Calculated properties

tetragonal Ir2InSn (P4/mmm) | BEEF-vdW | N(E) within ~0.2 eV of EF 0.290 states/eV per atom
tetragonal GeSi4 (I-4m2) | PET-OMAD-S (machine-learned potential) | average volume per atom 20.5 Å^3/atom
rhombohedral Sc3AsSe3Te3 (R3m) | LDA | average volume per atom 25.0 Å^3/atom
cubic Ag2C (Fm-3m) | HSE | calculated E_gap 0.00 eV